DFT results

| compound | system | theory | remark | E_vac − E_VBM [eV] |
|---|---|---|---|---|
| SSeSn | 2D sheet, on the lattice of TiSSe | DFT-PBEsol | doubtful | 4.66 |